Simulation summary

With PET-OMAD-S (machine-learned potential), we obtain for InCu₂Sn₄ in R-3m (biaxially strained by -2% in the (11-20) plane) (remark: without LO-TO splitting) a maximum zone-center phonon frequency (no LO-TO splitting) of 175 cm^-1.
Calculations on CoNi₂Ga in P4/mmm with GGA-PBEsol yield an elastic stiffness coefficient c12 of 194.6 GPa, an elastic stiffness coefficient c13 of 175.6 GPa, an elastic stiffness coefficient c33 of 287.7 GPa, an elastic stiffness coefficient c44 of 126.1 GPa, a largest atomic spin magnetic moment of 1.231 μB and a VRH Poisson's ratio of 0.334.
With HSE, we obtain for KAgSe in P4/nmm (+1.8% [001]/[110] shear strain) a frequency of the lowest Γ-point optical mode (negative values denote imaginary frequencies) of 50.57 cm^-1.
Calculations on ordered Mg₀.₂Zn₀.₈Se in I-4 with GGA-PBEsol yield a frequency of the lowest Γ-point optical mode (negative values denote imaginary frequencies) of 72.22 cm^-1, an average electronic part of the relative permittivity of 6.763, a long-wavelength refractive index n_∞ averaged over polarisation directions of 2.601 and a refractive index difference n_e − n_o of -0.002.
Calculations on HgZn₂SSe₂ in Imm2 with HISS yield a volume per atom of 23.5 Å3/atom.
With r²SCAN, we obtain for ordered Ta₀.₅Nb₀.₅N in Pmma an electron-phonon resistivity at 300 K of 24.0 μΩ·cm.
Calculations on CsNa₄CuO₂Se in P4/mmm with mBEEF yield a harmonic average of the effective mass of holes over crystal directions of 0.720 m_e.
Calculations on LuBiO₃ in R3c with r²SCAN yield a volume per atom of 15.2 Å3/atom.
Calculations on Sr₂CoZnO₂Se₂ in P3m1 ([11-20] axis strained uniaxially by -1%) with GGA-PBEsol (remark: not the ground state) yield a volume per atom of 19.5 Å3/atom.
Calculations on Ba₁₀LaMg in I4/mmm with PBEsol+SOC yield a mean density of states in a window of roughly ±0.4 eV centred on E_F of 1.581 states/eV per atom.
Calculations on BeCdGeS₂O₂ in C2 with GGA-PBEsol yield a low-frequency dielectric constant of 12.0.
Calculations on Ag₂ScGaSSe₃ in P1 with MS2 yield a calculated bandgap of 1.72 eV.